Computed values

## MgZn3S4 in P-43m, Li on Mg's site
DD-RSH-CAM results
(−/+) transition level above the valence band: 0.96 eV
(−/+) transition level below the conduction band: 3.41 eV

## Cs2KCoF6 in Immm, (101) surface, ending in half a plane of K over Cs, from the bulk band edges
r2SCAN+U results
electron affinity (EA): 2.86 eV

## sodium metathioborate (NaBS₂) in #167, Si incorporated on the B sublattice (Si_B)
r2SCAN with HSE06 band edges results
(0/+) donor level above the valence band: 1.86 eV
(0/+) donor level below the conduction band: 1.64 eV
(−/0) acceptor level above the valence band: 2.20 eV
(−/0) acceptor level below the conduction band: 1.30 eV

## Ga3AlN4 in Cm, Si on Al's site, in the growth that favours it most
r2SCAN with HSE06 band edges results
remark: further charges may be stable
formation energy in the +1 charge state with the Fermi level at the valence band maximum: -2.18 eV
formation energy in the 0 charge state with the Fermi level at the valence band maximum: 1.51 eV

## (20-1)-oriented CoC₂O₄·2H₂O surface in #15, 2 H termination above O and CoC₂O₄, from the bulk band edges
r2SCAN+U+rVV10 results
electron affinity (EA): 1.89 eV

## C₁₈H₁₂F₄MnN₂O₆ in #2
r2SCAN+rVV10 results
M_tot (monolayer): 5 μB per formula unit
overall nucleus-to-nucleus thickness of the 2D sheet: 5.39 Å
bulk interlayer spacing: 3.09 Å
minimum interlayer atom–atom distance: 2.33 Å

## CaAuBi in F-43m, dilute Hf solute
r2SCAN+rVV10 results
remark: it replaces Ca
dissolution enthalpy under solute-saturated conditions: 1.51 eV
ΔV on adding the solute: -4.1 Å³ per solute atom

## (001)-oriented ZnMn₂F₆ surface in #136, half a plane of ZnF₂ termination above MnF₂, from the bulk band edges
HSE06 hybrid DFT results
electron affinity (EA): 2.04 eV